We ran r2SCAN+rVV10 on CsScGeCl<sub>6</sub> (space group P312, trigonal) and found that its K/μ is 4.90, its longitudinal sound velocity is 2.97 km s⁻¹, its transverse acoustic velocity is 1.19 km s⁻¹, its average acoustic velocity is 1.35 km s⁻¹, its Debye temperature is 125 K and its κ<sub>min</sub> is 0.29 W/m-K.
When Mg(BH<sub>4</sub>)<sub>2</sub> (space group P4<sub>2</sub>nm, tetragonal) is calculated with r²SCAN, the average net Bader charge per Mg atom is 1.74 e, the average net Bader charge per B atom is 1.78 e and the average net Bader charge per H atom is -0.66 e.
When MgCo<sub>3</sub>Si<sub>7</sub> (space group R-3c, rhombohedral) is calculated with r²SCAN, the n(Co 3d) per atom summed over filled states is 8.1, the DOS-weighted average of E − E<sub>F</sub> over occupied Co 3d states is -2.09 eV, the n(Si 3p) per atom summed over filled states is 2.8 and the DOS-weighted average of E − E<sub>F</sub> over occupied Si 3p states is -4.71 eV.
We ran r²SCAN on Au<sub>8</sub>Al<sub>2</sub>Si (space group Immm, orthorhombic) and found that its reflectance (λ = 450 nm) is 61 %, its reflectance (λ = 550 nm) is 64 %, its reflectance (λ = 633 nm) is 66 % and its reflectance (λ = 650 nm) is 66 %.
When PrTl<sub>3</sub> (space group Pm-3m, cubic) is calculated with r²SCAN, the shear modulus of elasticity is 21.0 GPa, the elastic modulus (E) is 55.6 GPa, the ν is 0.32, the theoretical density is 11.2 g/cm^3, the inverse volume compressibility is 52.3 GPa and the universal anisotropy factor A<sub>U</sub> is 0.12.
We ran r2SCAN+rVV10 on CsLiCeS<sub>3</sub> (space group P2<sub>1</sub>/m, monoclinic) and found that its enthalpy of formation is -1.82 eV atom⁻¹.
When CaScNi<sub>2</sub>As<sub>2</sub> (space group P6<sub>3</sub>/mmc, hexagonal) is calculated with r²SCAN, the 400–700 nm absorption cross section per volume of a sphere in water in the small-particle limit is 14 μm²/μm³ and the 700–1350 nm absorption cross section per volume of a sphere in water in the small-particle limit is 6.7 μm²/μm³.
We ran r²SCAN on ruthenium-99 Mössbauer spectra of Y<sub>3</sub>RuB<sub>7</sub> (space group Cmcm, orthorhombic) and found that its ruthenium isomer shift referenced to metallic ruthenium is -0.18 mm/s, its quadrupolar coupling constant at the Ru nucleus is -0.12 mm/s, its main component V<sub>zz</sub> of the EFG tensor at Ru is -1.54 ×10²¹ V/m² and its EFG asymmetry (Ru) is 0.26.
We ran r2SCAN+rVV10 on C<sub>12</sub>H<sub>18</sub>F<sub>12</sub>FeN<sub>6</sub>Sb<sub>2</sub> (space group R-3, rhombohedral) and found that its n(F 2p) per atom summed over filled states is 5.6 and its centroid of the occupied F 2p PDOS (E<sub>VBM</sub> = 0) is -4.87 eV.
We ran r²SCAN on NiCu<sub>3</sub>Al<sub>4</sub> (space group P4/mmm, tetragonal) and found that its unscreened Drude plasma energy is 6.20 eV, its lowest of the three principal unscreened plasma energies is 5.63 eV, its first (lowest) plasmon energy is 16.69 eV, its −ε′/ε″ (633 nm) is 0.32, its α<sub>s</sub> (opaque sample) is 31 % and its T<sub>vis</sub> of a 10 nm film is 14 %.
When ScTa<sub>4</sub>C<sub>5</sub> (space group R-3m, rhombohedral) is calculated with r²SCAN, the first-neighbor distance r(Ta–C) is 2.19 Å and the first-neighbor distance r(Sc–C) is 2.32 Å.
We ran HSE06 on FrHgF<sub>4</sub> (space group C2/c, monoclinic) and found that its max abs(m) in Hg atomic spheres is 0.35 μB and its max abs(m) in F atomic spheres is 0.17 μB.